formula, symmetry, system, method, frequency below which heat is carried in 100 nm grains (50%) [cm-1], frequency below which heat is carried in 100 nm grains (90%) [cm-1]
CaLaAlO4, I4mm, at 300 K, DFT-r2SCAN, 122, 468
BaTi₂O₅, C2, T = 300 K, DFT-r2SCAN, 61, 361
CoSn(BO₃)₂, R3̄, T = 600 K, r2SCAN+U, 109, 278
Cs₄CaMg₃F₁₂, R3̄m, T = 600 K, DFT-r2SCAN, 41, 241
MgZnSnO₄, Imma, T = 300 K, DFT-r2SCAN, 94, 248
CuPS₃, P4₂/mnm, T = 600 K, DFT-r2SCAN, 41, 78
BaAs, P6̄2m, T = 300 K, r2SCAN+rVV10, 50, 98
Ca₅As₄, Cmce, T = 600 K, r2SCAN+rVV10, 55, 150
Rb3Mn2Br2Cl5, I4/mmm, at 300 K, r2SCAN+U+rVV10, 48, 181
Ca₃Ga₂P₄, Pnnm, T = 600 K, DFT-r2SCAN, 67, 190
BaCaSi, P4/nmm, at 600 K, DFT-r2SCAN, 75, 179
BaGeB₂S₆, P1, T = 600 K, DFT-r2SCAN, 50, 232
SrMgGe, Pnma, at 300 K, DFT-r2SCAN, 66, 114
Cu₃In₂(PO₄)₄, P2₁/c, T = 600 K, DFT-r2SCAN, 54, 133
YbTaO4, P2/c, at 300 K, DFT-r2SCAN, 84, 377
CoScTe, F4̄3m, T = 600 K, DFT-r2SCAN, 102, 151
Sr6Se5S, C2/m, at 600 K, r2SCAN+rVV10, 70, 116
LaYV₂O₈, I4̄m2, T = 600 K, DFT-r2SCAN, 69, 265
Zn₂GeSiAs₄, I4̄, T = 300 K, DFT-r2SCAN, 69, 156
SbP₅, Cm, T = 600 K, r2SCAN+rVV10, 96, 221
Zn₂As₂O₇, C2/c, T = 300 K, DFT-r2SCAN, 59, 217
SrO₂, C2/c, T = 300 K, DFT-r2SCAN, 93, 197
ordered Mg₀.₅Zn₀.₅Te, Pna2₁, T = 300 K, r2SCAN+rVV10, 42, 88
spinel Zr₃N₄, -, T = 300 K, DFT-r2SCAN, 103, 280